Relaxed structures from a DFT study of these cases, among others:
- a bilayer of GaSe-type Ga2SSe (Se-Ga-Ga-S from the bottom) on GaSe-type Ga2SSe (S-Ga-Ga-Se from the bottom) in AbbA BaaB stacking; sites lettered from the bottom, anions in capitals
- a bilayer of GaSe-type Ga2SSe (Se-Ga-Ga-S from the bottom) on GaSe-type Ga2SSe (S-Ga-Ga-Se from the bottom) in AbbA CbbC stacking; sites lettered from the bottom, anions in capitals
- a bilayer of GaSe-type Ga2SSe (Se-Ga-Ga-S from the bottom) on GaSe-type Ga2SSe (S-Ga-Ga-Se from the bottom) midway between AbbA BaaB and AbbA CbbC stacking; sites lettered from the bottom, anions in capitals
- a bilayer of GaSe-type Ga2SSe (Se-Ga-Ga-S from the bottom) on GaSe-type Ga2SSe (S-Ga-Ga-Se from the bottom) in AbbA AccA stacking; sites lettered from the bottom, anions in capitals
- a bilayer of GaSe-type Ga2SSe (Se-Ga-Ga-S from the bottom) on GaSe-type Ga2SSe (S-Ga-Ga-Se from the bottom) sliding from AbbA BaaB to AbbA CbbC stacking; sites lettered from the bottom, anions in capitals
- a bilayer of GaSe-type Ga2SSe (Se-Ga-Ga-S from the bottom) on GaSe-type Ga2SSe (S-Ga-Ga-Se from the bottom) with its upper layer shifted 1/6 of the cell's long diagonal from AbbA AccA stacking; sites lettered from the bottom, anions in capitals
- a bilayer of GaSe-type Ga2SSe (Se-Ga-Ga-S from the bottom) on GaSe-type Ga2SSe (S-Ga-Ga-Se from the bottom) with its upper layer shifted 5/12 of the cell's long diagonal from AbbA AccA stacking; sites lettered from the bottom, anions in capitals
- a bilayer of GaSe-type Ga2SSe (Se-Ga-Ga-S from the bottom) on GaSe-type Ga2SSe (S-Ga-Ga-Se from the bottom) with its upper layer shifted 7/12 of the cell's long diagonal from AbbA AccA stacking; sites lettered from the bottom, anions in capitals

They can include metastable forms, forms that only their symmetry keeps from distorting, and reference structures, such as a clean host or a free molecule. Many lattices were held, and may come from another functional.

A free-standing sheet (4 Ga, 2 S and 2 Se atoms), relaxed in r2SCAN+rVV10:
8
Lattice="3.1732 -1.8321 0 3.1732 1.8321 0 0 0 27" pbc="T T F"
S 0 0 6.856
Ga 2.115 0 7.892
Ga 2.115 0 10.327
Se 0 0 11.53
Se 0 0 15.47
Ga 4.231 0 16.673
Ga 4.231 0 19.108
S 0 0 20.144

A free-standing sheet (4 Ga, 2 S and 2 Se atoms), relaxed in r2SCAN+rVV10 with the layers' lateral shift held:
8
Lattice="3.1732 -1.8321 0 3.1732 1.8321 0 0 0 27" pbc="T T F"
S 0.011 0 6.987
Ga 2.126 0 8.023
Ga 2.106 0 10.457
Se 6.335 0 11.66
Se 1.07 0 15.34
Ga 5.298 0 16.543
Ga 5.278 0 18.977
S 1.047 0 20.013

A free-standing sheet (4 Ga, 2 S and 2 Se atoms), relaxed in r2SCAN+rVV10:
8
Lattice="3.1732 -1.8321 0 3.1732 1.8321 0 0 0 27" pbc="T T F"
S 0 0 7.154
Ga 2.115 0 8.19
Ga 2.115 0 10.624
Se 0 0 11.826
Se 2.115 0 15.174
Ga 0 0 16.376
Ga 0 0 18.81
S 2.115 0 19.846

A free-standing sheet (4 Ga, 2 S and 2 Se atoms), relaxed in r2SCAN+rVV10 with the layers' lateral shift held:
8
Lattice="3.1732 -1.8321 0 3.1732 1.8321 0 0 0 27" pbc="T T F"
S 6.341 0 7.126
Ga 2.109 0 8.161
Ga 2.121 0 10.596
Se 0.006 0 11.798
Se 2.638 0 15.202
Ga 0.523 0 16.404
Ga 0.535 0 18.839
S 2.65 0 19.874

A free-standing sheet (4 Ga, 2 S and 2 Se atoms), relaxed in r2SCAN+rVV10 with the layers' lateral shift held:
8
Lattice="3.1732 -1.8321 0 3.1732 1.8321 0 0 0 27" pbc="T T F"
S 6.344 0 7.108
Ga 2.112 0 8.144
Ga 2.119 0 10.579
Se 0.002 0 11.781
Se 3.171 0 15.219
Ga 1.054 0 16.421
Ga 1.061 0 18.856
S 3.176 0 19.892

A free-standing sheet (4 Ga, 2 S and 2 Se atoms), relaxed in r2SCAN+rVV10 with the layers' lateral shift held:
8
Lattice="3.1732 -1.8321 0 3.1732 1.8321 0 0 0 27" pbc="T T F"
S 0.003 0 7.121
Ga 2.118 0 8.157
Ga 2.114 0 10.592
Se 6.343 0 11.794
Se 3.706 0 15.206
Ga 1.588 0 16.408
Ga 1.584 0 18.843
S 3.7 0 19.879

A free-standing sheet (4 Ga, 2 S and 2 Se atoms), relaxed in r2SCAN+rVV10:
8
Lattice="3.1732 -1.8321 0 3.1732 1.8321 0 0 0 27" pbc="T T F"
S 0 0 7.154
Ga 2.115 0 8.19
Ga 2.115 0 10.625
Se 0 0 11.827
Se 4.231 0 15.173
Ga 2.115 0 16.375
Ga 2.115 0 18.81
S 4.231 0 19.846

A free-standing sheet (4 Ga, 2 S and 2 Se atoms), relaxed in r2SCAN+rVV10 with the layers' lateral shift held:
8
Lattice="3.1732 -1.8321 0 3.1732 1.8321 0 0 0 27" pbc="T T F"
S 6.337 0 6.982
Ga 2.105 0 8.018
Ga 2.123 0 10.453
Se 0.012 0 11.655
Se 5.277 0 15.345
Ga 3.165 0 16.547
Ga 3.183 0 18.982
S 5.298 0 20.018

A free-standing sheet (2 Ga, 1 S and 1 Se atoms), relaxed in r2SCAN+rVV10:
4
Lattice="3.1732 -1.8321 0 3.1732 1.8321 0 0 0 27" pbc="T T F"
S 0 0 11.164
Ga 2.115 0 12.2
Ga 2.115 0 14.635
Se 0 0 15.836

A free-standing sheet (4 Ga, 2 S and 2 Se atoms), relaxed in rev-vdW-DF2:
8
Lattice="3.1979 -1.8463 0 3.1979 1.8463 0 0 0 27" pbc="T T F"
S 0 0 6.851
Ga 2.132 0 7.902
Ga 2.132 0 10.354
Se 0 0 11.579
Se 0 0 15.421
Ga 4.264 0 16.646
Ga 4.264 0 19.098
S 0 0 20.149

A free-standing sheet (4 Ga, 2 S and 2 Se atoms), relaxed in rev-vdW-DF2 with the layers' lateral shift held:
8
Lattice="3.1979 -1.8463 0 3.1979 1.8463 0 0 0 27" pbc="T T F"
S 0.011 0 6.974
Ga 2.142 0 8.025
Ga 2.123 0 10.477
Se 6.384 0 11.702
Se 1.078 0 15.298
Ga 5.339 0 16.523
Ga 5.319 0 18.975
S 1.055 0 20.026

A free-standing sheet (4 Ga, 2 S and 2 Se atoms), relaxed in rev-vdW-DF2:
8
Lattice="3.1979 -1.8463 0 3.1979 1.8463 0 0 0 27" pbc="T T F"
S 0 0 7.14
Ga 2.132 0 8.191
Ga 2.132 0 10.644
Se 0 0 11.868
Se 2.132 0 15.132
Ga 0 0 16.356
Ga 0 0 18.809
S 2.132 0 19.86

A free-standing sheet (4 Ga, 2 S and 2 Se atoms), relaxed in rev-vdW-DF2 with the layers' lateral shift held:
8
Lattice="3.1979 -1.8463 0 3.1979 1.8463 0 0 0 27" pbc="T T F"
S 6.391 0 7.111
Ga 2.127 0 8.162
Ga 2.137 0 10.615
Se 0.006 0 11.839
Se 2.659 0 15.161
Ga 0.528 0 16.385
Ga 0.538 0 18.838
S 2.67 0 19.889

A free-standing sheet (4 Ga, 2 S and 2 Se atoms), relaxed in rev-vdW-DF2 with the layers' lateral shift held:
8
Lattice="3.1979 -1.8463 0 3.1979 1.8463 0 0 0 27" pbc="T T F"
S 6.394 0 7.093
Ga 2.13 0 8.144
Ga 2.135 0 10.597
Se 0.001 0 11.821
Se 3.197 0 15.179
Ga 1.063 0 16.403
Ga 1.068 0 18.856
S 3.2 0 19.907

A free-standing sheet (4 Ga, 2 S and 2 Se atoms), relaxed in rev-vdW-DF2 with the layers' lateral shift held:
8
Lattice="3.1979 -1.8463 0 3.1979 1.8463 0 0 0 27" pbc="T T F"
S 0.003 0 7.118
Ga 2.135 0 8.169
Ga 2.131 0 10.621
Se 6.391 0 11.845
Se 3.735 0 15.155
Ga 1.6 0 16.379
Ga 1.596 0 18.831
S 3.728 0 19.882

A free-standing sheet (4 Ga, 2 S and 2 Se atoms), relaxed in rev-vdW-DF2:
8
Lattice="3.1979 -1.8463 0 3.1979 1.8463 0 0 0 27" pbc="T T F"
S 0 0 7.154
Ga 2.132 0 8.205
Ga 2.132 0 10.658
Se 0 0 11.881
Se 4.264 0 15.119
Ga 2.132 0 16.342
Ga 2.132 0 18.795
S 4.264 0 19.846

A free-standing sheet (4 Ga, 2 S and 2 Se atoms), relaxed in rev-vdW-DF2 with the layers' lateral shift held:
8
Lattice="3.1979 -1.8463 0 3.1979 1.8463 0 0 0 27" pbc="T T F"
S 6.387 0 6.972
Ga 2.123 0 8.023
Ga 2.139 0 10.475
Se 0.011 0 11.699
Se 5.319 0 15.301
Ga 3.191 0 16.525
Ga 3.207 0 18.977
S 5.339 0 20.028

A free-standing sheet (2 Ga, 1 S and 1 Se atoms), relaxed in rev-vdW-DF2:
4
Lattice="3.1979 -1.8463 0 3.1979 1.8463 0 0 0 27" pbc="T T F"
S 0 0 11.138
Ga 2.132 0 12.189
Ga 2.132 0 14.64
Se 0 0 15.862

A free-standing sheet (4 Ga, 2 S and 2 Se atoms), relaxed in optB86b-vdW:
8
Lattice="3.1901 -1.8418 0 3.1901 1.8418 0 0 0 27" pbc="T T F"
S 0 0 6.854
Ga 2.127 0 7.908
Ga 2.127 0 10.356
Se 0 0 11.583
Se 0 0 15.417
Ga 4.254 0 16.644
Ga 4.254 0 19.092
S 0 0 20.146

A free-standing sheet (4 Ga, 2 S and 2 Se atoms), relaxed in optB86b-vdW with the layers' lateral shift held:
8
Lattice="3.1901 -1.8418 0 3.1901 1.8418 0 0 0 27" pbc="T T F"
S 0.011 0 6.976
Ga 2.138 0 8.03
Ga 2.117 0 10.477
Se 6.367 0 11.705
Se 1.076 0 15.295
Ga 5.326 0 16.523
Ga 5.306 0 18.97
S 1.052 0 20.024

A free-standing sheet (4 Ga, 2 S and 2 Se atoms), relaxed in optB86b-vdW:
8
Lattice="3.1901 -1.8418 0 3.1901 1.8418 0 0 0 27" pbc="T T F"
S 0 0 7.139
Ga 2.127 0 8.193
Ga 2.127 0 10.641
Se 0 0 11.868
Se 2.127 0 15.132
Ga 0 0 16.359
Ga 0 0 18.807
S 2.127 0 19.861

A free-standing sheet (4 Ga, 2 S and 2 Se atoms), relaxed in optB86b-vdW with the layers' lateral shift held:
8
Lattice="3.1901 -1.8418 0 3.1901 1.8418 0 0 0 27" pbc="T T F"
S 6.375 0 7.113
Ga 2.121 0 8.166
Ga 2.132 0 10.614
Se 0.006 0 11.841
Se 2.653 0 15.159
Ga 0.527 0 16.386
Ga 0.537 0 18.834
S 2.664 0 19.887

A free-standing sheet (4 Ga, 2 S and 2 Se atoms), relaxed in optB86b-vdW with the layers' lateral shift held:
8
Lattice="3.1901 -1.8418 0 3.1901 1.8418 0 0 0 27" pbc="T T F"
S 6.378 0 7.092
Ga 2.125 0 8.146
Ga 2.13 0 10.594
Se 0.001 0 11.821
Se 3.189 0 15.179
Ga 1.06 0 16.406
Ga 1.066 0 18.854
S 3.192 0 19.908

A free-standing sheet (4 Ga, 2 S and 2 Se atoms), relaxed in optB86b-vdW with the layers' lateral shift held:
8
Lattice="3.1901 -1.8418 0 3.1901 1.8418 0 0 0 27" pbc="T T F"
S 0.003 0 7.118
Ga 2.13 0 8.172
Ga 2.125 0 10.62
Se 6.376 0 11.846
Se 3.726 0 15.154
Ga 1.597 0 16.38
Ga 1.592 0 18.828
S 3.719 0 19.882

A free-standing sheet (4 Ga, 2 S and 2 Se atoms), relaxed in optB86b-vdW:
8
Lattice="3.1901 -1.8418 0 3.1901 1.8418 0 0 0 27" pbc="T T F"
S 0 0 7.15
Ga 2.127 0 8.204
Ga 2.127 0 10.652
Se 0 0 11.879
Se 4.254 0 15.121
Ga 2.127 0 16.348
Ga 2.127 0 18.796
S 4.254 0 19.85

A free-standing sheet (4 Ga, 2 S and 2 Se atoms), relaxed in optB86b-vdW with the layers' lateral shift held:
8
Lattice="3.1901 -1.8418 0 3.1901 1.8418 0 0 0 27" pbc="T T F"
S 6.37 0 6.975
Ga 2.117 0 8.028
Ga 2.135 0 10.476
Se 0.012 0 11.703
Se 5.305 0 15.297
Ga 3.182 0 16.524
Ga 3.2 0 18.972
S 5.327 0 20.025

A free-standing sheet (2 Ga, 1 S and 1 Se atoms), relaxed in optB86b-vdW:
4
Lattice="3.1901 -1.8418 0 3.1901 1.8418 0 0 0 27" pbc="T T F"
S 0 0 11.137
Ga 2.127 0 12.191
Ga 2.127 0 14.638
Se 0 0 15.863

A free-standing sheet (4 Ga, 2 S and 2 Se atoms), relaxed in LDA:
8
Lattice="3.1352 -1.8101 0 3.1352 1.8101 0 0 0 27" pbc="T T F"
S 0 0 6.936
Ga 2.09 0 7.976
Ga 2.09 0 10.383
Se 0 0 11.592
Se 0 0 15.408
Ga 4.18 0 16.617
Ga 4.18 0 19.024
S 0 0 20.064

A free-standing sheet (4 Ga, 2 S and 2 Se atoms), relaxed in LDA with the layers' lateral shift held:
8
Lattice="3.1352 -1.8101 0 3.1352 1.8101 0 0 0 27" pbc="T T F"
S 0.008 0 7.071
Ga 2.098 0 8.112
Ga 2.083 0 10.518
Se 6.261 0 11.728
Se 1.054 0 15.272
Ga 5.232 0 16.482
Ga 5.217 0 18.888
S 1.037 0 19.929

A free-standing sheet (4 Ga, 2 S and 2 Se atoms), relaxed in LDA:
8
Lattice="3.1352 -1.8101 0 3.1352 1.8101 0 0 0 27" pbc="T T F"
S 0 0 7.265
Ga 2.09 0 8.305
Ga 2.09 0 10.712
Se 0 0 11.922
Se 2.09 0 15.078
Ga 0 0 16.288
Ga 0 0 18.695
S 2.09 0 19.735

A free-standing sheet (4 Ga, 2 S and 2 Se atoms), relaxed in LDA with the layers' lateral shift held:
8
Lattice="3.1352 -1.8101 0 3.1352 1.8101 0 0 0 27" pbc="T T F"
S 6.265 0 7.228
Ga 2.085 0 8.269
Ga 2.095 0 10.675
Se 0.005 0 11.885
Se 2.607 0 15.115
Ga 0.518 0 16.325
Ga 0.527 0 18.731
S 2.618 0 19.772

A free-standing sheet (4 Ga, 2 S and 2 Se atoms), relaxed in LDA with the layers' lateral shift held:
8
Lattice="3.1352 -1.8101 0 3.1352 1.8101 0 0 0 27" pbc="T T F"
S 6.268 0 7.207
Ga 2.088 0 8.247
Ga 2.093 0 10.654
Se 0.002 0 11.863
Se 3.133 0 15.137
Ga 1.042 0 16.346
Ga 1.047 0 18.753
S 3.138 0 19.793

A free-standing sheet (4 Ga, 2 S and 2 Se atoms), relaxed in LDA with the layers' lateral shift held:
8
Lattice="3.1352 -1.8101 0 3.1352 1.8101 0 0 0 27" pbc="T T F"
S 0.002 0 7.228
Ga 2.092 0 8.268
Ga 2.089 0 10.675
Se 6.268 0 11.885
Se 3.66 0 15.115
Ga 1.568 0 16.325
Ga 1.566 0 18.732
S 3.656 0 19.772

A free-standing sheet (4 Ga, 2 S and 2 Se atoms), relaxed in LDA:
8
Lattice="3.1352 -1.8101 0 3.1352 1.8101 0 0 0 27" pbc="T T F"
S 0 0 7.272
Ga 2.09 0 8.312
Ga 2.09 0 10.719
Se 0 0 11.928
Se 4.18 0 15.072
Ga 2.09 0 16.281
Ga 2.09 0 18.688
S 4.18 0 19.728

A free-standing sheet (4 Ga, 2 S and 2 Se atoms), relaxed in LDA with the layers' lateral shift held:
8
Lattice="3.1352 -1.8101 0 3.1352 1.8101 0 0 0 27" pbc="T T F"
S 6.264 0 7.065
Ga 2.084 0 8.106
Ga 2.095 0 10.512
Se 0.008 0 11.722
Se 5.218 0 15.278
Ga 3.13 0 16.488
Ga 3.141 0 18.894
S 5.232 0 19.935

A free-standing sheet (2 Ga, 1 S and 1 Se atoms), relaxed in LDA:
4
Lattice="3.1352 -1.8101 0 3.1352 1.8101 0 0 0 27" pbc="T T F"
S 0 0 11.173
Ga 2.09 0 12.214
Ga 2.09 0 14.62
Se 0 0 15.827

A free-standing sheet (4 Ga, 2 S and 2 Se atoms), relaxed in r2SCAN+rVV10 with the layers' lateral shift held:
8
Lattice="3.1732 -1.8321 0 3.1732 1.8321 0 0 0 27" pbc="T T F"
S 3.172 1.823 7.047
Ga 2.115 -0.009 8.083
Ga 2.117 0.007 10.518
Se 3.174 -1.822 11.72
Se 3.173 0.447 15.28
Ga 1.056 0.451 16.482
Ga 1.059 0.467 18.917
S 3.175 0.467 19.953
